r²SCAN run on ScCuTe2 (01-13) surface in P3m1 finished: surface formation energy = 0.3 J/m²
r²SCAN run on Al4LuLiC4 (0001) surface in P-3m1 (remark: may be polar) finished: surface formation energy = 1.1 J/m²
GGA-PBEsol run on CdZr4N6 in C2/m, (10-1) surface finished: surface formation energy = 1.2 J/m²
r2SCAN+rVV10 run on Be2GeS4 (101) surface in I-42m finished: surface formation energy = 0.6 J/m²
GGA-PBEsol run on Al3Be (110) surface in Pm-3m finished: surface formation energy = 1.1 J/m²
r²SCAN run on Mg2B2N (01-15) surface in R-3m finished: surface formation energy = 0.9 J/m²
r2SCAN+D4 run on BF12SOClC2 (102) surface in P1 finished: surface formation energy = 0.1 J/m²
GGA-PBEsol run on BeRuP (112) surface in Pnma (remark: perhaps lowered by a distortion) finished: surface formation energy = 0.7 J/m²